Computed values

monoclinic PoCl₃F (C2/m) by DFT (r2SCAN) => non-SOC r2SCAN band gap 3.19 eV
orthorhombic BaSb (Pbca) by r²SCAN+rVV10 => E_form -1.17 eV/atom
FeB4 (Pnnm) by DFT (r2SCAN) => magnetisation μ0M 0.058 T, P(EF) 58 %
orthorhombic SrPdGa (Pbcm) by DFT (r2SCAN) => interband ε2 at 0.5 eV 52, interband ε2 at 0.75 eV 45, interband ε2 at 1 eV 33, interband ε2 at 1.25 eV 25, interband ε2 at 1.5 eV 21, interband ε2 at 2 eV 18
tetragonal HfCu₁₂ (I4/mmm) by DFT (r2SCAN) => colour parameter L* 82, CIELAB a* (+ red, − green) 4, b* (CIELAB color) -2, C* 5
orthorhombic Ca₂PdCu₂ (Immm) by DFT (r2SCAN) => E_form -0.33 eV/atom
orthorhombic Ca₄CuAgN₂ (Amm2) by DFT (r2SCAN) => plasma energy ħω_p 2.07 eV, rms band velocity at the Fermi level 5.21 ×10⁵ m/s, ρλ 65.9 ×10⁻¹⁶ Ω m², minimum plasma energy ħω_p 0.39 eV, largest intraband plasma frequency 2.88 eV, product of resistivity and electron mean free path along the most favourable axis 34.5 ×10⁻¹⁶ Ω m²
Gd4CoI5 (P-1) by r²SCAN+rVV10 => E_form -1.21 eV/atom